According to GGA-PBEsol, AlGa2PAs2 (space group P3m1) has a cell volume per atom of 21.9 Å^3/atom.
According to GGA-PBEsol, ordered Ga2Si0.5Ge0.5S (space group I-4) has a cell volume per atom of 21.6 Å^3/atom.
At the r2SCAN+D3(BJ) level, Ge3Ga3Sb3SeS2 (space group P31m) shows a cell volume per atom of 26.3 Å^3/atom.
According to LDA, CdSiN2 (space group I-42d) ((001) plane strained biaxially by +2.4%) has a cell volume per atom of 11.6 Å^3/atom.
At the HSE level, VRhCoZn (space group I-4m2) (at 20 GPa) shows a cell volume per atom of 11.4 Å^3/atom.
At the r²SCAN level, LuCuOS (space group R-3m) shows a cell volume per atom of 14.7 Å^3/atom.
At the LDA level, Ni2PdRuGe2 (space group P4mm) shows a cell volume per atom of 12.8 Å^3/atom.
According to GGA-PBEsol, Al4N2PSb (space group Pm) (under uniaxial strain of +1% in the [001] direction) has a cell volume per atom of 16.2 Å^3/atom.